Computed values

swedenborgite NaBe<sub>4</sub>SbO<sub>7</sub>, (11-20) surface, terminated by half a layer of Be<sub>2</sub>O<sub>4</sub>, with NaBe<sub>2</sub>SbO<sub>3</sub> beneath by r2SCAN -> outward displacement of the outermost O atoms relative to the slab centre -0.05 angstrom, outward displacement of the outermost Be atoms relative to the slab centre -0.17 angstrom
arsenopyrite-type RhP2 (P21/c), (010) surface, ending in P over Rh by r2SCAN -> outward displacement of the outermost P atoms relative to the slab centre -0.01 angstrom
rhenium dioxytrifluoride (P2<sub>1</sub>/c), (10-4) surface, terminated by O<sub>0.5</sub>F<sub>0.5</sub> (out of ReO<sub>2</sub>F<sub>2</sub>), with Re<sub>0.5</sub>O<sub>0.5</sub>F<sub>0.5</sub> (out of ReO<sub>2</sub>F<sub>2</sub>), half a layer of F, half a layer of F, Re<sub>0.5</sub>O<sub>1.5</sub>F<sub>1.5</sub> (out of ReO<sub>2</sub>F<sub>2</sub>), ReO<sub>1.5</sub>F<sub>1.5</sub> (out of ReO<sub>2</sub>F<sub>2</sub>) and F beneath by r2SCAN+rVV10 -> outward displacement of the outermost O atoms relative to the slab centre -0.03 angstrom, outward displacement of the outermost F atoms relative to the slab centre 0.01 angstrom
Sb<sub>3</sub>O<sub>4</sub>Cl (P2/c), (210) surface, SbOCl-terminated, with Sb beneath by r2SCAN -> outward displacement of the outermost Sb atoms relative to the slab centre 0.15 angstrom, outward displacement of the outermost Cl atoms relative to the slab centre 0.06 angstrom, outward displacement of the outermost O atoms relative to the slab centre -0.09 angstrom
C<sub>8</sub>H<sub>14</sub>N<sub>2</sub>O<sub>9</sub>Sr (C2/c), (110) surface, terminated by half a layer of O, with HN beneath by r2SCAN+rVV10 -> outward displacement of the outermost O atoms relative to the slab centre 0.39 angstrom
Nb2C (P-3m1), (01-11) surface, ending in Nb over C by r2SCAN -> outward displacement of the outermost Nb atoms relative to the slab centre -0.14 angstrom
ZrMo<sub>2</sub> Laves phase, (111) surface, terminated by half a layer of Mo, with Zr beneath by r2SCAN -> outward displacement of the outermost Mo atoms relative to the slab centre -0.33 angstrom
yttrium tetraboride (P4/mbm), (100) surface, YB-terminated, with B beneath by r2SCAN -> outward displacement of the outermost B atoms relative to the slab centre 0.01 angstrom, outward displacement of the outermost Y atoms relative to the slab centre -0.06 angstrom
WRu<sub>3</sub> (P6<sub>3</sub>/mmc), (10-11) surface, WRu-terminated, with 2 Ru beneath by r2SCAN -> outward displacement of the outermost Ru atoms relative to the slab centre -0.17 angstrom, outward displacement of the outermost W atoms relative to the slab centre -0.26 angstrom
Ni3Sn4 (C2/m), (010) surface, ending in Ni3Sn4 over Ni3Sn4 by r2SCAN -> outward displacement of the outermost Ni atoms relative to the slab centre -0.15 angstrom
Sr2MgReO6 (I4/m), (101) surface, ending in half a plane of Mg over O by r2SCAN -> outward displacement of the outermost Mg atoms relative to the slab centre -0.41 angstrom
TlTaS<sub>3</sub> (Pnma), (101) surface, S-terminated, with Tl beneath by r2SCAN -> outward displacement of the outermost S atoms relative to the slab centre 0.06 angstrom
Ba<sub>2</sub>YCu<sub>5</sub>S<sub>6</sub> (C2/m), (010) surface, Ba<sub>2</sub>YCu<sub>5</sub>S<sub>6</sub>-terminated, with Ba<sub>2</sub>YCu<sub>5</sub>S<sub>6</sub> beneath by r2SCAN -> outward displacement of the outermost Ba atoms relative to the slab centre 0.02 angstrom, outward displacement of the outermost Y atoms relative to the slab centre -0.34 angstrom
Cu<sub>2</sub>MnTi<sub>3</sub>S<sub>8</sub> (R-3m), (10-11) surface, terminated by half a layer of Ti, with Cu beneath by r2SCAN -> outward displacement of the outermost Ti atoms relative to the slab centre -0.43 angstrom
YGaO3 (C2/c), (001) surface, ending in O over O and O by r2SCAN -> outward displacement of the outermost O atoms relative to the slab centre -0.37 angstrom
Ru<sub>2</sub>Zn<sub>3</sub>Sn<sub>2</sub> (Pnma), (100) surface, terminated by ZnSn (out of RuZnSn<sub>2</sub>), with RuSn (out of RuZnSn<sub>2</sub>), Zn, RuZn, RuZn, Zn, RuZnSn<sub>2</sub>, RuZnSn<sub>2</sub> and Zn beneath by r2SCAN -> outward displacement of the outermost Zn atoms relative to the slab centre -0.42 angstrom, outward displacement of the outermost Sn atoms relative to the slab centre -0.05 angstrom
SrSi<sub>6</sub> (Cmcm), (110) surface, terminated by 2 Si, with Sr beneath by r2SCAN -> outward displacement of the outermost Si atoms relative to the slab centre -0.52 angstrom
Al2SeS2 (I41md), (110) surface, ending in Al over half a plane of S and Se by r2SCAN+rVV10 -> outward displacement of the outermost Al atoms relative to the slab centre -0.63 angstrom
Y3Ni2In3 (P-62m), (10-10) surface, ending in half a plane of YIn over In by r2SCAN -> outward displacement of the outermost Y atoms relative to the slab centre -0.26 angstrom, outward displacement of the outermost In atoms relative to the slab centre -0.04 angstrom
silver(I) nitrite (Imm2), (100) surface, AgNO<sub>2</sub>-terminated, with AgNO<sub>2</sub> beneath by r2SCAN+rVV10 -> outward displacement of the outermost Ag atoms relative to the slab centre -0.21 angstrom, outward displacement of the outermost N atoms relative to the slab centre 0.08 angstrom, outward displacement of the outermost O atoms relative to the slab centre 0.07 angstrom
AgPdF<sub>6</sub> (P-1), (100) surface, F-terminated, with 2 F beneath by r2SCAN -> outward displacement of the outermost F atoms relative to the slab centre -0.05 angstrom
lanthanum silver oxysulfide (P4/nmm), (102) surface, AgO-terminated, with S beneath by r2SCAN -> outward displacement of the outermost Ag atoms relative to the slab centre -0.38 angstrom, outward displacement of the outermost O atoms relative to the slab centre -0.06 angstrom
orthorhombic MgGeN2 (Pna21), (110) surface, ending in MgN over Mg by r2SCAN -> outward displacement of the outermost N atoms relative to the slab centre 0.15 angstrom, outward displacement of the outermost Mg atoms relative to the slab centre 0.11 angstrom
Sr<sub>5</sub>CaSe<sub>6</sub> (C2/m), (010) surface, Sr<sub>2</sub>Se<sub>2</sub>-terminated, with SrCaSe<sub>2</sub> beneath by r2SCAN+rVV10 -> outward displacement of the outermost Se atoms relative to the slab centre 0.01 angstrom, outward displacement of the outermost Sr atoms relative to the slab centre -0.16 angstrom